Simulation summary

Task: estimate the PBEsol result for tetragonal AsLa2N (P4/mmm, tetragonal).
Answer: elastic constant C13 37.81 GPa, elastic constant C33 188.8 GPa, elastic constant C44 41.37 GPa, Poisson's ratio (Hill average) 0.248, longitudinal speed of sound in a polycrystal 4.982 km/s and transverse speed of sound in a polycrystal 2.886 km/s